With HSE06, we obtain for SrScAgTe3 [No. 63] a median optical transition energy of 4.483 eV.